Formula	Case	Theory	Remark	Chemical shift of the carbon 1s binding energy relative to carbon bound to 3 H and Al in vapour-phase trimethylaluminium [eV]	ΔBE_initial(C 1s) vs. C bonded to 3 H and Al in AlMe3(g) [eV]	Final-state (screening) part of the C 1s shift (relative to C bonded to 3 H and Al in gaseous AlMe3) [eV]
α-cristobalite SiO<sub>2</sub>(101) with 4.9 Q³ silanols/nm²	C atom (in CH5AlN; bonded to 3 H and Al) of the adsorbed product of the step O-AlMe2* + NH3 → O-AlMe(NH2)* + CH4 (earlier: AlMe3 monomer binds at O-H and loses Me as CH4), surface coverage 0.61 nm⁻²	r²SCAN ΔSCF on r²SCAN+rVV10 geometries	not checked against measurements; the product may have lower forms	-0.42	0.08	-0.50